[LAK on r2SCAN geometries] amorphous In-Ga-Zn-O (In:Ga:Zn = 2:1:2), O atom (bonded to 1 In, 1 Ga and 1 Zn; 3.19 Å from the defect) at an O vacancy (charge +2; the missing O was bonded to 1 In, 1 Ga and 1 Zn; nearest metals Zn at 2.3 Å, Ga at 2.7 Å, In at 3.0 Å, In at 3.1 Å and Ga at 3.4 Å) (remark: such values missed their lab check; a learned potential made the glass; the sign means little, as η is near 1): ¹⁷O QCC (C_Q) = 4.82 MHz
[r2SCAN+rVV10] B₂H₆ on an initially clean (100) surface of Si₀.₅Ge₀.₅ with tilted (buckled) dimers in a p(2×2) arrangement, molecular adsorption, coverage 0.82 nm⁻² (remark: one random arrangement of the alloy): min. d(H–Si), adsorbate H to surface Si = 1.85 Å, largest Δd(B-H) on adsorption = 0.048 Å
[HISS] O_i defect in amorphous In-Ga-Zn oxide, cation ratio In:Ga:Zn = 1:1:4, at a site where it rests at charge 0 as a peroxide ion, with O bonded to Zn at 2.03 Å, Zn at 2.10 Å, Zn at 2.11 Å, and O bonded to Zn at 1.96 Å, In at 2.26 Å (remark: a learned potential made the glass; not checked against measurements, and a related check on crystals missed; a single hole may be bound too weakly; one site in one model): (0/-1) level's depth below the conduction band minimum = 0.67 eV, (-1/-2) level's depth below the conduction band minimum = 1.59 eV, (0/-1) level relative to the valence band maximum = 2.60 eV, (-1/-2) level relative to the valence band maximum = 1.68 eV
[HSE06 at r2SCAN's lattice] sapphire (Al₂O₃), C incorporated on the Al sublattice (C(Al)), charge +3, C1 but nearly C3 symmetry, local vibrational mode: the highest of 3 (remark: its lab check passed, but had no case like this): harmonic wavenumber ν̃ = 1450 cm-1
[r2SCAN+rVV10] fluorosilicate glass (SiOF) with 7% F (modelled as Si36F8O68), one N2 molecule, at one cell's bottleneck, in a ring of 8 Si and 8 O atoms, centred 2.42 Å from the nearest atom of the undisturbed glass, closest contact N to O 2.73 Å, at the transition state (remark: the glass is a bond-switching model): harmonic vibrational frequency of the guest's highest mode with the glass atoms frozen = 2490 cm-1, harmonic vibrational frequency of the guest's 2nd highest mode with the glass atoms frozen = 240 cm-1, rigid-host harmonic frequency ω of guest mode 3 (in descending order of frequency) = 210 cm-1, 4th highest guest harmonic frequency in the frozen-host approximation = 120 cm-1, 5th highest guest harmonic frequency in the frozen-host approximation = 110 cm-1
[r²SCAN] 4H-SiC [P63mc], Cl on C's site next to interstitial O, 4H polytype, charge +1, on the C site with 4 Si at 1.89 Å (remark: such values missed their lab check): carbon 1s initial-state chemical shift in binding energy, referenced to the perfect lattice and averaged over the 4 atoms in the lower-valued of 2 distinct sets lying 3.0 Å from the centre of the defect = 0.02 eV, C 1s BE(defective) − BE(pristine), initial state only, single atom, higher-valued of 2 kinds of site at 3.0 Å from the defect centre = 0.73 eV, initial-state C 1s core-level binding-energy shift relative to the perfect crystal (single atom 3.1 Å from the defect center, lower value of the 2 inequivalent sites at that distance) = 0.74 eV, C 1s BE(defective) − BE(pristine), initial state only, single atom, higher-valued of 2 kinds of site at 3.1 Å from the defect centre = 0.81 eV, initial-state C 1s core-level shift (CLS) in binding energy vs. pristine bulk, mean over 4 atoms 3.5 Å from the defect centre = 0.43 eV, initial-state shift in C 1s core-electron binding energy (ΔCEBE) from its perfect-crystal value, for a single atom 5.2 Å from the defect center = 0.83 eV
[r²SCAN] amorphous In-Ga-Zn-O (In:Ga:Zn = 2:2:1), Zn atom (bonded to 5 O; to 6 O without the defect; 3.96 Å from the defect) at interstitial H (charge +1; as a hydroxyl; nearest metals In at 2.4 Å, In at 2.6 Å, Ga at 2.7 Å, In at 3.1 Å and In at 3.3 Å) (remark: not checked against measurements; a learned potential made the glass; includes a lasting rearrangement of the glass; without the cell's charged background, about 0.2 eV higher per unit of positive charge; with the core hole its sign may differ): initial-state contribution to the Zn 1s binding energy shift from the average over Zn atoms in the defect-free film = 0.10 eV, Zn 1s binding energy shift without final-state effects, relative to the same atom in the absence of the defect = 0.18 eV
[rev-vdW-DF2] the reaction MoO2(HCl)(NH2)* → MoO2(NH2)* + HCl* on Mo/N-terminated β-Mo2N(001) (remark: this method puts whole depositions too far uphill; a bond is so stretched that an adsorbate may be little more than its pieces): reaction energy with each species adsorbed separately = -0.14 eV
[LAK] F_O substitution in the TaN(001)/amorphous Al₂O₃/TaN(001) sandwich containing 4.8 extra O per nm², 2.1 Å from the outermost electrode layer at interface 1, site with 2 Al + 1 Ta nearest neighbours, areal density 8.0×10¹³ cm⁻² (remark: one site in one model; only its sign was checked against measurements): ΔSBH for electrons (positive = increase in effective work function) = -0.17 eV
[HSE06 on r2SCAN geometries] a-InGaZnO₄, Zn atom (neighbours O at 1.91, 1.95, 1.98 and 2.02 Å; H at 1.76 Å; nearest metal Zn at 2.89 Å; 1.76 Å from the defect) at interstitial H (charge 0; as H on metal; nearest metals Zn at 1.8 Å, Zn at 2.4 Å, Ga at 2.4 Å, In at 2.5 Å and In at 2.9 Å) (remark: a learned potential made the glass; the isotropic part lacks core polarization; this form is never the stable one in HSE06): zinc-67 isotropic hyperfine constant = -52.7 MHz, principal ⁶⁷Zn HFCC (smallest in magnitude) = -35.6 MHz, intermediate-magnitude principal component of the zinc-67 hyperfine interaction = -55.6 MHz, principal value of A(⁶⁷Zn) with the largest magnitude = -66.7 MHz
[ωB97M-V on a saddle from the learned potential OrbMol-v2] the gas-phase protolysis MoOF4 + HCOOH → MoO(HCOO)F3 + HF (remark: not checked against measurements; DFT didn't confirm this saddle): electronic energy of the singlet transition state relative to the separated reactants = -41.9 kJ/mol
[HSE] B4 ZnO, As incorporated on the O sublattice (As(O)), charge 0, spin 1/2, about Cs symmetry, nucleus: Zn with 3 O at 1.95 to 1.97 Å and 1 As at 2.33 Å, 2.33 Å from the atom with the most spin, mean of 2 alike (remark: the isotropic part lacks core polarization): ⁶⁷Zn A-tensor principal value closest to zero = 8.32 MHz, middle ⁶⁷Zn A-tensor principal value (ordered by magnitude) = 9.13 MHz, principal component of A(⁶⁷Zn) with the largest absolute value = 22.8 MHz
[HSE06 + Boltzmann transport with a constant mean free path] tetragonal LaCuAl₃ [I4mm, no. 107], r2SCAN-optimized geometry (remark: the same calculation in r2SCAN missed its lab check): ordinary low-field Hall coefficient R_H for B ∥ a at 295 K (negative for electrons) = 4.57 ×10⁻¹⁰ m³/C, ordinary Hall coefficient R_0 in the low-field limit (T = 295 K, H ∥ c, negative for electrons) = 4.13 ×10⁻¹⁰ m³/C, low-field ordinary Hall constant at 295 K, averaged over field directions (positive if hole-like) = 4.42 ×10⁻¹⁰ m³/C
[ωB97M-V//ωB97X-D3(BJ)] the gas-phase dissociative ionization e⁻ + CoH2F → CoH2 + F⁺ + 2 e⁻ (remark: not checked against measurements; a ground state's spin is unsure; a species has a lower, rearranged form): E_th (thermochemical, 0 K) = 20.69 eV
[optB88-vdW//r2SCAN+rVV10] W native oxide, modeled as a-WO₃ with 4.1 OH/nm², reaction MoO2(acac)2 → MoO2(acac)* + acac* (MoO2(acac)2 = bis(acetylacetonato)dioxomolybdenum), A = 1.46 nm² per cell (remark: r2SCAN+rVV10 missed its lab check on barriers; from a constrained structure, not a true saddle; one patch of a glass that a learned potential made): reaction barrier from the adsorbed state = 1.69 eV, transition-state level, with the zero of energy at the separated reactants = 0.01 eV
[r²SCAN] beta-Si₃N₄, C incorporated on the N sublattice (C(N)), charge +1, C3 symmetry, atom: the defect's C, with 1 N and 3 Si as neighbours: Einstein frequency along the stiffest axis (all other atoms fixed) = 811 cm-1, middle principal Einstein frequency of the atom with the rest of the lattice held fixed = 810 cm-1, lowest vibrational wavenumber from the single-atom partial Hessian (all other atoms frozen) = 528 cm-1